Calculated properties

Calculations on an O vacancy (charge +1; the missing O was bonded to 1 In, 2 Ga and 1 Zn; nearest metals Ga at 1.9 Å, Ga at 2.1 Å, In at 2.3 Å, Zn at 2.5 Å and Ga at 2.9 Å) in low-density amorphous InGaZnO$_{4}$ (4.75 g/cm³) with r2SCAN (remark: not checked against measurements; a learned potential made the glass; this form is never the stable one in HSE06) yield a square root of the second central moment of the full EPR spectrum due to In, Ga and H hyperfine interactions of 98.5 mT, a second-moment width √M$_{2}$ of the full In, Ga and H ESR hyperfine envelope omitting the nucleus with the largest share of M$_{2}$ of 34.0 mT and a spin participation number divided by the number of atoms in the cell (N ≈ 170) of 0.039.